## Cd3Ag [Pm-3m]
r²SCAN results
formation energy: 0.0 eV per atom
measured: Cd3Ag (P63/mmc): formation enthalpy -20 kJ/mol (298 K)

## cupric oxide [Pbam]
r2SCAN+U results
formation energy: -0.8 eV per atom
measured: CuO (C2/c): formation enthalpy -157 kJ/mol, or -0.814 eV/atom (298 K)